Simulation summary

Q: What does DFT-LDA give for Mn$_{2}$CuCd (F-43m, #216)?
A: The DOS within ~0.2 eV of E$_{F}$ is 0.957 states/eV per atom, the average Fermi velocity is 2.502 10⁵ m/s, the spin polarization P close to the Fermi level is 0.95 % and the maximum local spin moment is 3.096 μB.

Task: estimate the DFT (r2SCAN) result for Ta$_{3}$W$_{4}$ (R3m, #160).
Answer: DOS within ~0.2 eV of E$_{F}$ 0.586 states/eV per atom

Task: estimate the DFT (PBEsol) result for Mn$_{3}$Co$_{4}$Si (P4/mmm, #123).
Answer: DOS within ~0.2 eV of E$_{F}$ 0.560 states/eV per atom, spin polarization P close to the Fermi level 87.04 % and maximum local spin moment 3.008 μB

Q: What does hybrid DFT (HSE06) give for GdH3 (P63/mmc) (+1% biaxial strain in the (0001) plane)?
A: The DOS within ~0.2 eV of E$_{F}$ is 0.015 states/eV per atom and the maximum local spin moment is 6.865 μB.

Task: estimate the hybrid DFT (HSE06) result for MoPt3 (P63/mmc).
Answer: DOS within ~0.2 eV of E$_{F}$ 0.511 states/eV per atom, polycrystalline shear modulus in the Voigt-Reuss-Hill approximation 113.0 GPa, polycrystalline Young's modulus (Hill) 300.8 GPa, energy relative to the Pmmn phase 50.38 meV/atom, Poisson's ratio ν$_{H}$ in the Hill approximation 0.331 and longitudinal wave velocity of the polycrystalline aggregate 4.878 km s⁻¹

Q: What does DFT (r2SCAN) give for Ba$_{2}$IrO$_{4}$ (I4/mmm, #139)?
A: The DOS within ~0.2 eV of E$_{F}$ is 0.503 states/eV per atom.

Task: estimate the DFT-LDA result for Ti3Si5Ge (C2).
Answer: DOS within ~0.2 eV of E$_{F}$ 0.426 states/eV per atom

Task: estimate the SG4 result for Pt$_{8}$Zr (I4/mmm, #139).
Answer: DOS within ~0.2 eV of E$_{F}$ 0.909 states/eV per atom